MgKAsO4 (space group Pna21) by DFT (r2SCAN) => density 3.03 g/cm³, energy above competing phases 38 meV/atom, cohesive energy 4.52 eV/atom
Mo2NbO6 (space group P42/mnm) by HSE06 with spin-orbit coupling where it matters, at 300 K (remark: without spin-orbit coupling) => density-of-states mass of the electrons in HSE06 0.79 mₑ